First-principles data

According to LAK ΔSCF on r²SCAN geometries, an In atom (neighbours O at 2.09, 2.13, 2.14, 2.16, 2.28 and 2.60 Å; nearest metal In at 3.23 Å) in amorphous form of In2O3 (pristine structure from quench run 4) (remark: not checked against measurements; a learned potential made the glass) has an In 3d core-level binding energy shift relative to the In average in the defect-free film of 0.14 eV.